Calculated properties

Task: estimate the r2SCAN result for LaYRu (P21/c).
Answer: states at the Fermi level per eV per atom of its element (La 5d) 0.44, states at the Fermi level per eV per atom of its element (La 4f) 0.042, states at the Fermi level per eV per atom of its element (Y 4d) 0.46 and states at the Fermi level per eV per atom of its element (Ru 4d) 0.20

Task: estimate the HSE06 result for Eu3Mn2AmO8 (Amm2).
Answer: sizes of the largest moments within atomic spheres (Eu) 6.39 μB, sizes of the largest moments within atomic spheres (Am) 5.39 μB and sizes of the largest moments within atomic spheres (Mn) 3.39 μB

Q: What does r²SCAN+rVV10 give for K2SrCdBiSb (Pmc21)?
A: The quadrupole coupling size (Sb) is 261 MHz and the highest NQR line (Sb) is 71.1 MHz.

Task: estimate the r2SCAN result for LaScAl (P4/nmm).
Answer: nearest neighbours (Sc–Al) 2.94 Å and nearest neighbours (La–Al) 3.27 Å

Task: estimate the r²SCAN+rVV10 result for C4HClN2S2 (P21/c).
Answer: field gradient Vzz (H) 2.77 ×10²¹ V/m², field gradient's asymmetry (H) 0.12, quadrupole coupling size (H) 0.191 MHz, highest NQR line (H) 0.149 MHz, field gradient Vzz (Cl) 36.2 ×10²¹ V/m² and field gradient's asymmetry (Cl) 0.15

Task: estimate the r2SCAN result for Sc2Ga2Al3 (C2/m).
Answer: states at the Fermi level 0.45 per eV per atom

Task: estimate the r2SCAN result for AgPdSbS3 (P212121).
Answer: hole mass (along c) 1.1 m_e, hole mass (along a) 1.1 m_e and hole mass (along b) 1.8 m_e

Task: estimate the r²SCAN+rVV10 result for KLiNpCl6 (P-31c).
Answer: electron mass (in the ab plane) 40 m_e